{"compound": "rhombohedral BaO3Ti", "system": "silicon interstitial", "method": "r²SCAN", "distance from the Si atom to its nearest neighbour, O (charge +4) [Å]": 1.68, "distance from the Si atom to its nearest neighbour, O (charge +2) [Å]": 1.62}
{"compound": "Al2MgO4 spinel", "space_group": "Fd-3m", "system": "silicon interstitial", "method": "HSE06", "distance from the Si atom to its nearest neighbour, O (charge +2) [Å]": 1.68, "distance from the Si atom to its nearest neighbour, O (charge 0) [Å]": 1.66, "distance from the Si atom to its nearest neighbour, O (charge -1) [Å]": 1.69, "distance from the Si atom to its nearest neighbour, O (charge -2) [Å]": 1.75}
{"compound": "argutite (GeO2)", "system": "silicon substitutional on oxygen", "method": "r²SCAN", "distance from the Si atom to its nearest neighbour, O (charge +6) [Å]": 1.68, "displacement of the Si atom from the lattice site (charge +6) [Å]": 1.57}
{"compound": "alpha-NbO2", "space_group": "I41/a", "system": "silicon interstitial", "method": "r²SCAN", "remark": "this charge state isn't settled", "distance from the Si atom to its nearest neighbour, O (charge +4) [Å]": 1.69}